Computed values

r²SCAN run on amorphous InGaZnO₄, Zn atom (bonded to 4 O; 3.58 Å from the defect) at an O vacancy holding one H (charge -1; as H on metal; the missing O was bonded to 1 Ga and 2 Zn; nearest metals Zn at 1.9 Å, Ga at 2.0 Å, Zn at 2.1 Å, Ga at 2.6 Å and Zn at 2.9 Å) (remark: not checked against measurements; a learned potential made the glass; metals trap two of the electrons, and in HSE06 such forms are almost never as stable as charge +1; includes a lasting rearrangement of the glass; without the cell's charged background, about 0.2 eV higher per unit of positive charge; with the core hole its sign may differ) finished: ΔEB(Zn 1s, initial state) with respect to the pristine-film Zn average = 0.35 eV, defect-induced initial-state shift in the Zn 1s binding energy of the same atom = 0.09 eV